When K3Ba2AmO6 in C2/m is calculated with r2SCAN meta-GGA, the electron density of states mass is 7.3 m_e, the effective density of conduction states at 300 K is 4.9e+20 per cm³, the distance to the next conduction band of its spin is 0.01 eV, the distance to the conduction bottom of the other spin is 1.65 eV, the hole mass is 7.4 m_e and the hole density of states mass is 9.1 m_e.